Calculated properties

According to DFT (r2SCAN), RbCr2OSe2 (P4/mmm) has a largest atomic magnetic moment of 2.66 Bohr magnetons, a saturation magnetic polarisation Js of 0.00 T, a Fermi-level spin polarization magnitude of 0.0 % and a magnetic energy difference ΔE = E_other − EFM (lowest-energy other order) of -91 meV per magnetic atom.

According to DFT (r2SCAN), Li3Mn2Sn2 (P4mm, #99) has a largest atomic magnetic moment of 4.10 Bohr magnetons, a saturation magnetic polarisation Js of 0.00 T, a Fermi-level spin polarization magnitude of 0.0 % and a magnetic energy difference ΔE = E_other − EFM (lowest-energy other order) of -32 meV per magnetic atom.

At the DFT (PBE) level, Na2Cu2TeO6 (C2/m) shows a largest atomic magnetic moment of 0.56 Bohr magnetons, a saturation magnetic polarisation Js of 0.00 T and a magnetic energy difference ΔE = E_other − EFM (lowest-energy other order) of -23 meV per magnetic atom.

At the DFT (r2SCAN) level, Cu2CoO3 (Pmmn, #59) shows a largest atomic magnetic moment of 2.49 Bohr magnetons, a saturation magnetic polarisation Js of 0.00 T and a magnetic energy difference ΔE = E_other − EFM (lowest-energy other order) of -80 meV per magnetic atom.

According to r²SCAN+U+rVV10, Rb2NaCrF5 (P4/mmm, #123) has a largest atomic magnetic moment of 2.86 Bohr magnetons, a saturation magnetic polarisation Js of 0.00 T and a magnetic energy difference ΔE = E_other − EFM (lowest-energy other order) of -37 meV per magnetic atom.

According to r²SCAN+rVV10, LiMn2Br6 (P1, #1) has a largest atomic magnetic moment of 4.30 Bohr magnetons, a saturation magnetic polarisation Js of 0.46 T, a Fermi-level spin polarization magnitude of 100 % and a magnetic energy difference ΔE = E_other − EFM (lowest-energy other order) of 3.6 meV per magnetic atom.

According to DFT (r2SCAN), Mn2Pd (I4/mmm, #139) has a largest atomic magnetic moment of 3.97 Bohr magnetons, a saturation magnetic polarisation Js of 0.00 T, a Fermi-level spin polarization magnitude of 0.0 % and a magnetic energy difference ΔE = E_other − EFM (lowest-energy other order) of -269 meV per magnetic atom.

At the DFT (PBE) level, EuCrN3 (Pm-3m) shows a largest atomic magnetic moment of 6.28 Bohr magnetons, a saturation magnetic polarisation Js of 1.28 T, a Fermi-level spin polarization magnitude of 38 % and a magnetic energy difference ΔE = E_other − EFM (lowest-energy other order) of 19 meV per magnetic atom.